{"compound": "Mo", "space_group": "#229", "system": "solute W on the (110) surface, unreconstructed vicinal (5 4 -1) surface, steps along [1-11], terrace width 11.5 Å, one W per 8.1 Å of step length, W substituting for a surface-layer Mo atom at the foot of the step", "method": "PBEsol", "magnetic moment of W [μB]": 0.0}
{"compound": "Cu", "space_group": "#225", "system": "solute W on the (111) surface, surface: vicinal (332) (unreconstructed), step: B (close-packed, triangular microfacet), terrace width: 11.7 Å, line density: 1 W/7.6 Å of step, site: substitutional W_Cu (top layer, mid-terrace)", "method": "RPBE on rescaled PBEsol geometries", "magnetic moment of W [μB]": 0.3}